Simulation summary

Formula; Symmetry; System; Functional; Remark; Result
C2H6_ads → C2H5_ads + H_ads on silicon-terminated NbSi2(10-12); -; -; harmonic transition-state theory on r²SCAN+rVV10//rev-vdW-DF2; the same calculation in rev-vdW-DF2 missed its lab check on barriers; "log10 of the forward rate constant in s⁻¹ (200 °C) 0.6; log10 of the forward rate constant in s⁻¹ (300 °C) 2.4; log10 of the forward rate constant in s⁻¹ (400 °C) 3.6; log10 of the backward rate constant in s⁻¹ (300 °C, per site at unit coverages) -1.3; log10 of the reaction probability per collision from the gas (300 °C) -9.7"
surface reaction CH2C(O)CHC(CH)O_ads → CH2C(O)CHC(C)O_ads + H_ads on single-crystal Rh(211); -; -; rev-vdW-DF2; -; "C-H distance in the transition state (breaking bond) 1.46 Å; magnitude of the transition state's imaginary frequency (rigid slab) 595 cm-1; net Bader charge on the adsorbate in the transition state -1.02 e; zero-point correction to the forward barrier -0.16 eV"
alpha-quartz silica; P3221; (Ge_Si–F_i) defect complex, charge 0, spin 1/2, about C1 symmetry, nucleus: Si with 4 O at 1.61 to 1.62 Å, 4.29 Å from the atom with the most spin; DD-PBE0 on HSE06 geometries; HSE06, which gave the structure, may spread the hole too far; net spin on the atom (in its Voronoi cell) 0.000 electrons
N(CH3)3 adsorbed on Ni-terminated δ-Ni2Si(100) (axes b < a < c); -; -; r²SCAN+rVV10//rev-vdW-DF2; the same calculation in rev-vdW-DF2 missed its lab check; "adsorption energy (negative if bound) -1.70 eV; formation energy (against CH4(g), NH3(g) and H2(g)) 1.26 eV"